DFT results

Compound & Space group & System & Functional & Remark & Hole conductivity effective mass (directional harmonic mean) [mₑ] \\
\hline
monoclinic Ag₆CuLiO₄ & C2 & - & LDA+U & doubtful: the cell's symmetry or starting geometry may have kept it from a lower structure & 1.937 \\
orthorhombic Ti₂Mg₃O₇ & Cmc2₁ & +2.4% equibiaxial strain in (001), other strain components zero & GGA-PBE & doubtful & 1.193 \\
cubic TiHfLaKO₆ & F4̄3m & - & GGA-PBEsol & doubtful & 1.277 \\
orthorhombic GaAlInScN₄ & Imma & - & GGA-PBEsol & doubtful: the k-points may have missed a band edge, or a crossing of bands & 0.632 \\
tetragonal WMoZn₂O₈ & I4̄ & - & mBJ & - & 3.485 \\
monoclinic Cd₄SbB₃O₁₀ & Cm & - & DFT-LDA & - & 2.401 \\
InGaAlP3 & P3m1 & +2.4% shear strain between [1-100] and [0001] & GLLB-SC & - & 0.290 \\
tetragonal Ta₂LaAgO₇ & P4/mmm & - & GGA-PBEsol & - & 1.021 \\